DFT results

DFT (PBEsol) gives In3Te2S2 (C2/m) a mean distance from In to its 6 nearest neighbours of 2.839 Å.

r2SCAN meta-GGA predicts that thortveitite-type In2Ge2O7 (C2/m) has a mean distance from In to its 6 nearest neighbours of 2.178 Å.

r2SCAN meta-GGA predicts that Mo2InGaO8 (Imm2) has a mean distance from In to its 6 nearest neighbours of 2.141 Å.